First-principles data

Calculations on rutile TiO2 codoped with 2 La_Ti and 2 Cl_O per 8 f.u. (lowest arrangement found, stress-free, space group P1, the ideal rutile cell's axes a ≤ b, single domain at 0 K and fixed strain) with r2SCAN+rVV10 with PBEsol's Born charges and ε∞ (remark: this method missed its lab check; the rutile cell is probably only metastable; the rutile cell is partly reconstructed; undoped rutile TiO2 comes out much too soft) yield a permittivity between fields of ±1 MV/cm (along a) of 31.1, a polarization induced by 1 MV/cm (along a, in the stiffer sense) of 2.64 μC/cm², an energy density stored at 1 MV/cm (along a, in the stiffer sense) of 1.33 J/cm³, a polarization induced by 1 MV/cm (along a, in the softer sense) of 2.69 μC/cm² and an energy density stored at 1 MV/cm (along a, in the softer sense) of 1.33 J/cm³.